First-principles data

Within DFT-r2SCAN, Bi1 Ti2 [Cmcm, #63] is found to have an energy of formation of -0.18 eV/atom.

Bi6HfO8(PO4)2 [C2] was studied in DFT-r2SCAN, where its energy of formation equals -2.00 eV/atom.

Na1 O12 P3 Sn2 [R-3, #148] was studied in DFT-r2SCAN, where its energy of formation equals -2.27 eV/atom.

Within r2SCAN+rVV10, Y5Bi2 [C2/c] is found to have an energy of formation of -0.59 eV/atom.

Ba1 Bi1 Sr1 [F-43m, #216] was studied in r2SCAN+rVV10, where its energy of formation equals -0.90 eV/atom.

Within DFT-r2SCAN, Na3CoCr3S8 [R-3m] is found to have an energy of formation of -1.05 eV/atom.

Cl1 K1 Mo1 O5 P1 [P4/nmm, #129] was studied in r2SCAN+U, where its energy of formation equals -2.25 eV/atom.

Bi2 Cl1 Ga1 S4 [C2/m, #12] was studied in r2SCAN+rVV10, where its energy of formation equals -0.67 eV/atom.

Within DFT-r2SCAN, Cu1 F6 Re1 [Cc, #9] is found to have an energy of formation of -2.14 eV/atom.

Within DFT-r2SCAN, Ag3 Ca2 [R-3m, #166] is found to have an energy of formation of -0.21 eV/atom.

Br6 K4 Sr1 [R-3c, #167] was studied in r2SCAN+rVV10, where its energy of formation equals -2.07 eV/atom.

Within DFT-r2SCAN, Y5Mn2Bi [I4/mcm] is found to have an energy of formation of -0.28 eV/atom.

Within r2SCAN+rVV10, Br6 In1 Rb3 [P2_1/c, #14] is found to have an energy of formation of -1.62 eV/atom.

Within DFT-r2SCAN, In1 Ni2 Sc1 [Pmma, #51] is found to have an energy of formation of -0.45 eV/atom.

La2Am [R-3m] was studied in DFT-r2SCAN, where its energy of formation equals -0.03 eV/atom.

Within DFT-r2SCAN, Cu4 Y1 [I4/mmm, #139] is found to have an energy of formation of -0.11 eV/atom.